Compound, Symmetry, Theory, Result
K2Na4Ge2O7, P21, r²SCAN shifted to the HSE06 gap, onset of direct absorption at 1 per μm 5.14 eV; theoretical onset above band gap 0.27 eV; onset of direct absorption at 10 per μm 5.73 eV; direct absorption at 589 nm 0.00 per μm; efficiency of an ideal solar cell 0.5 μm thick by direct absorption 0.0 %
YZnGa, P6₃/mmc, r2SCAN, field gradient Vzz (Ga) 4.31 ×10²¹ V/m²; field gradient's asymmetry (Ga) 0.00; quadrupole coupling size (Ga) 17.8 MHz; highest NQR line (Ga) 8.92 MHz
Y2GaTe, Cmcm, r²SCAN+rVV10, mean Bader basin volume (Y) 17.7 Å³; mean Bader basin volume (Ga) 30.3 Å³; mean Bader basin volume (Te) 39.1 Å³
Ti3Rh, Immm, r2SCAN, elastic constant (C11) 221 GPa; elastic constant (C12) 109 GPa; elastic constant (C13) 112 GPa; elastic constant (C22) 247 GPa; elastic constant (C23) 108 GPa; elastic constant (C33) 249 GPa